First-principles data

With DFT-r2SCAN, we obtain for SrTiRuP2 (space group I-4m2) a formation energy of -1.1 eV/atom.
With r²SCAN+rVV10, we obtain for Cu1 Ga2 Te4 (space group #111) a formation energy of -0.3 eV/atom.